{"compound": "bare GaN(101̄0) surface", "system": "ordered monolayer of the carboxylic acid C3H6O2 (R-COOH → RCOO* + H*, R = ethyl, H* on a surface anion), 3.04 molecules per nm², 1 per cell", "method": "optB88-vdW on rev-vdW-DF2 geometries", "remark": "this kind of calculation missed its lab check; such changes were mostly too negative", "work function shift relative to the uncoated surface, from the vacuum potential step in the absence of band bending [eV]": -1.59}